Computed values

## LaLuO3 (P3m1)
PBE+D3(BJ) results
formation energy: -3.45 eV per atom

## CoRu3Si8 (No. 47)
DFT (PBEsol) results
formation energy: -0.42 eV per atom

## GeNi3Si3Ta (No. 6)
DFT (PBEsol) results
formation energy: -0.36 eV per atom

## Au2Ag (P63/mmc)
PBE+D4 results
formation energy: 0.03 eV per atom

## W8CoNiSi2 (P422)
SevenNet-0 (machine-learned potential) results
formation energy: -0.17 eV per atom

## AlO6ScY2 (No. 187)
DFT (PBE) results
formation energy: -3.39 eV per atom

## BiSb3Se2Te4 (No. 44)
DFT (PBE) results
remark: doubtful: it includes the strain energy of another functional's geometry
formation energy: 0.01 eV per atom

## BeMnAsCl (Cm)
DFT (LDA) results
remark: doubtful: it includes the strain energy of another functional's geometry
formation energy: -0.31 eV per atom

## BePbS2 (No. 140)
DFT (LDA) results
formation energy: -0.68 eV per atom

## SeTeW (No. 186)
DFT (PBE) results
remark: doubtful: it includes the strain energy of another functional's geometry
formation energy: -0.21 eV per atom

## Zr5Al2C3 (R-3m)
PET-OMat-S (machine-learned potential) results
formation energy: -0.76 eV per atom

## Al2As6Ga3In (No. 8)
DFT (PBE) results
formation energy: -0.36 eV per atom

## Al2NiRh (No. 123)
DFT (PBE) results
formation energy: -0.83 eV per atom

## Mo3NbS8 (No. 187)
PBE+D3(BJ) results
formation energy: -1.04 eV per atom

## AlCo4Mn24 (No. 217)
DFT (PBE) results
formation energy: -0.01 eV per atom

## FeMo2 (No. 164), P-3m1 atomic arrangement with 42% mixed pairs
PET-OMat-S (machine-learned potential) results
formation energy: 0.13 eV per atom

## Cs2TiPCl (P-6m2)
DFT (PBEsol) results
formation energy: -0.78 eV per atom

## O6Si2Sn (No. 5)
WC results
remark: doubtful: it includes the strain energy of another functional's geometry
formation energy: -2.29 eV per atom

## Lu2MgO4 (No. 139)
SevenNet-0 (machine-learned potential) results
formation energy: -3.09 eV per atom

## Al4CoIr2Pt (No. 65)
r2SCAN+rVV10 results
remark: doubtful: it includes the strain energy of another functional's geometry
formation energy: -0.93 eV per atom

## RhPt2Pd2Au3 (P2/m)
TPSS results
remark: doubtful: it includes the strain energy of another functional's geometry
formation energy: 0.03 eV per atom

## ordered MoS0.5SeTe0.5 (No. 156), P3m1 atomic arrangement with 27% mixed pairs
PBE+D3(BJ) results
formation energy: -0.64 eV per atom

## MoSSe (No. 187), P-6m2 atomic arrangement with 35% mixed pairs
DFT (LDA) results
remark: doubtful: it includes the strain energy of another functional's geometry
formation energy: -0.90 eV per atom

## HfPtSe4 (No. 10)
optB88-vdW results
remark: doubtful: it includes the strain energy of another functional's geometry
formation energy: -0.79 eV per atom

## DyFe17Sm (No. 160)
DFT (PBE) results
formation energy: 0.01 eV per atom

## K2NbO6Sb (No. 225)
SevenNet-0 (machine-learned potential) results
formation energy: -2.03 eV per atom

## CaF3Li (No. 63)
PET-MAD-S 1.6 (machine-learned potential) results
formation energy: -3.61 eV per atom

## EuSn8Zn3 (No. 141)
PBE+U results
formation energy: 0.01 eV per atom

## Si4TaTi (No. 38)
DFT (r2SCAN) results
remark: doubtful: it includes the strain energy of another functional's geometry
formation energy: -0.39 eV per atom

## ordered GaSe0.5S0.5 (No. 187), P-6m2 atomic arrangement with 0% mixed pairs
PBE+D4 results
remark: doubtful: it includes the strain energy of another functional's geometry
formation energy: -0.62 eV per atom

## HfSi6Ta2 (No. 21)
DFT (PBE) results
formation energy: -0.49 eV per atom

## Al2F9Ga (No. 123)
DFT (PBEsol) results
formation energy: -3.29 eV per atom